First-principles data

interstitial-type O defect near the boundary of non-crystalline HfO2 on non-crystalline SiO2, 5.3 Å inside a-HfO2 from interface 1, coordinated by 2 O (q = +2) or 3 Hf (q = -2) / DFT (r2SCAN) (remark: one site in one model; a metastable level in HSE06; the glass itself may hold the carrier; the same calculation in HSE06 missed its lab check) / trap energy ET − EV for the +2/+1 transition, with respect to the a-HfO2 valence band 0.52 eV
amorphous oxide of In and Ga in the atomic ratio 1:2, In atom (with a share of the trapped electrons; neighbours O at 2.11, 2.13, 2.16 and 2.30 Å; nearest metal In at 2.77 Å; 2.87 Å from the defect) at interstitial H (charge -1; as a hydroxyl; nearest metals Ga at 2.4 Å, Ga at 2.4 Å, Ga at 2.5 Å, Ga at 2.7 Å and In at 2.9 Å) / r2SCAN ΔSCF (remark: not checked against measurements; a learned potential made the glass; metals trap two of the electrons, and in HSE06 such forms are almost never as stable as charge +1; includes a lasting rearrangement of the glass; without the cell's charged background, about 0.2 eV higher per unit of positive charge) / In 3d binding energy relative to the average for indium in the defect-free film -0.27 eV
La2O3(0001) (hexagonal, hydroxylated, 10.0 OH/nm²), F atom (in F5W; bonded to W, and to 2 La of the surface) of the adsorbed product of the step O-H* + WF6 → O-WF5* + HF, surface coverage 0.83 nm⁻² / HSE06 ΔSCF on r2SCAN+rVV10 geometries (remark: not checked against measurements; one of several forms of this termination; the surface is metastable, as it has a lower form; the product may have lower forms; a little less sure, as it converged slowly) / F 1s BE shift (reference: F attached to W in WF6 vapor) -5.60 eV
clean W(110), surface W atom (bonded to 10 W, and to Ga of the adsorbate; level with the adsorbate-free surface's top heavy atom; one of 3 alike) beside the adsorbed product of the step GaMe3 → GaMe2* + Me*, surface coverage 0.88 nm⁻² / r2SCAN on r2SCAN+rVV10 geometries (remark: the product may have lower forms) / ground-state Bader charge of W -0.01 e / atoms-in-molecules (AIM) charge on W with the core vacancy present and its charge counted -0.61 e / difference between the highest and lowest initial-state W 4f7/2 shifts of like atoms 0.07 eV